Calculated properties

formula  system  theory  remark  result
gas-phase reaction Hf(iPr)(NMe2)3 → Hf(NMe2)3 + iPr  -  PBE0-D3(BJ)  not checked against measurements  bond strength as the dissociation enthalpy at T = 298 K 276.0 kJ mol⁻¹; entropy of reaction at 298 K and 1 bar 191 J/(mol K)
V on W(110) in pseudomorphic registry  -  RPBE  the same calculation in r2SCAN+rVV10 missed its lab check on wetting  formation energy per atom of monolayer 1 relative to the unstrained bulk metal (negative = wetting) -0.33 eV; energy cost per atom of growing monolayer 2 from strain-free bulk metal -0.09 eV; energy cost per atom of growing monolayer 3 from strain-free bulk metal 0.00 eV; energy per unit area to cover the bare substrate with one monolayer taken from the bulk metal -0.74 J m⁻²; average energy per atom to desorb the whole first monolayer as free atoms 5.17 eV; energy per film atom to move the first monolayer from on top of the substrate to just below its top layer 0.04 eV
surface-fluorinated β-Ga$_{2}$O$_{3}$(010), 11.6 F nm⁻²  reaction Ga(acac)* + F* + Hacac(g) → Ga(acac)2* + HF(g) at a top Ga atom (originally bonded to 3 F and 2 O), cell area 1.37 nm²  RPBE//r2SCAN+rVV10  not checked against measurements; a state may be metastable; the surface is metastable, as it has a lower form  reaction energy ΔE for taking up the ligand 1.12 eV
SiH$_{2}$F$_{2}$(ads) → SiH$_{2}$F(ads) + F(ads) on hexagonal MoSi$_{2}$(10$\bar{1}$1) (Si termination)  -  harmonic transition-state theory on optB88-vdW//rev-vdW-DF2  the same calculation in rev-vdW-DF2 missed its lab check on barriers; the surface itself rearranges; a pose with a barely broken bond is lower  log10 k$_{b}$ (s⁻¹ per site, unit coverages) at 300 °C 3.5
low-cristobalite SiO$_{2}$(101) carrying 4.9 single silanol (≡Si–OH) sites per nm²  etch step (*CH2)(*O)2SiF + HF(g) + NH3(g) → (*CH2)(*O)SiF2 + *OH + NH3(g) (HF breaking the Si-O back bond, with NH3 as the proton's relay; CH2 in place of one of the site's O neighbours), in-plane cell area of 1.63 nm²  rev-vdW-DF2//r2SCAN+rVV10  r2SCAN+rVV10 missed its lab check on barriers; a lower adsorbed state, with the proton already passed, may exist  ΔE‡ relative to the adsorbed reactants 1.14 eV
pristine (0001) facet of α-phase Al$_{2}$O$_{3}$  C atom (bonded to H, 2 C and Co; one of 5 alike) of intact adsorbed CoCp(CO)2, surface coverage 0.73 nm⁻²  PBEsol ΔSCF on r2SCAN+rVV10 geometries  not checked against measurements  core-level C 1s binding-energy shift (relative to C bonded to H, 2 C and Co in gaseous CoCp(CO)2) -0.17 eV
amorphous 2:1:1 indium-gallium-zinc oxide  In atom (with a share of the trapped electrons; neighbours O at 2.11, 2.20, 2.32 and 2.56 Å; nearest metal In at 2.90 Å; 4.99 Å from the defect) at an O vacancy holding one H (charge -1; as H on metal; the missing O was bonded to 3 In and 1 Zn; nearest metals Zn at 1.9 Å, In at 2.2 Å, In at 2.2 Å, In at 2.8 Å and Zn at 3.5 Å)  HSE06 ΔSCF on r2SCAN geometries  not checked against measurements; a learned potential made the glass; it may ionize in a larger cell; metals trap two of the electrons, and in HSE06 such forms are almost never as stable as charge +1; without the cell's charged background, about 0.2 eV higher per unit of positive charge  In 3d binding energy relative to the average for indium in the defect-free film -0.39 eV
a-InGaZnO$_{4}$ at a low density of 4.75 g/cm³  Ga atom (bonded to 4 O; 3.96 Å from the defect) at an O vacancy holding two H (charge 0; as two H on metals; the missing O was bonded to 1 In and 3 Zn; nearest metals Zn at 1.9 Å, In at 2.0 Å, Zn at 2.1 Å, Zn at 2.9 Å and Zn at 3.1 Å)  DFT-r2SCAN  not checked against measurements; a learned potential made the glass; with the core hole its sign may differ  initial-state Ga 1s core-level binding energy shift relative to the Ga average in the defect-free film -0.06 eV; initial-state ΔBE(Ga 1s) vs. the same atom without the defect -0.02 eV
amorphous 2:2:1 indium-gallium-zinc oxide  O atom (bonded to 1 In, 2 Ga and 1 Zn; 2.68 Å from the defect) at interstitial H (charge -1; as a hydroxyl; nearest metals Ga at 2.7 Å, Zn at 2.7 Å, In at 2.9 Å, In at 2.9 Å and In at 3.1 Å)  LAK on r2SCAN geometries  such values missed their lab check; a learned potential made the glass; metals trap two of the electrons, and in HSE06 such forms are almost never as stable as charge +1  ¹⁷O C_Q 2.27 MHz
the gas-phase dissociation PhSH → Ph + SH  parent molecule: benzenethiol  B2GP-PLYP-D3(BJ)//ωB97X-D3(BJ)  not checked against measurements  bond dissociation energy (BDE) at 0 K 3.70 eV
amorphous WO3 with 4.1 OH per nm² (a model of tungsten's native oxide)  reaction O-H* + HfCp2Cl2 → O-Hf(C5H5)2Cl* + HCl (HfCp2Cl2 = dichlorobis(cyclopentadienyl)hafnium), 1.46 nm² cell  r2SCAN+rVV10  a structure isn't fully relaxed; one patch of a glass that a learned potential made  QTAIM charge of the reacting O atom at the transition state -1.20 e; QTAIM charge of the reacting H atom at the transition state 0.50 e; QTAIM charge of the reacting Hf atom at the transition state 2.30 e; QTAIM charge of the reacting Cl atom at the transition state -0.57 e
gas-phase reaction InCl2(SH) → InCl2 + SH  -  PBE0-D3(BJ)  -  initial-state In-S bond length for the ligand that is lost 2.355 angstrom; Wiberg-Mayer bond order to the leaving group (total) 1.05; reciprocal of the compliance constant of the bond that breaks 203 N/m; q$_{Bader}$(leaving ligand) in the reactant -0.37 e; electronic dissociation energy with fragments kept at their geometries in the reactant 297 kJ mol⁻¹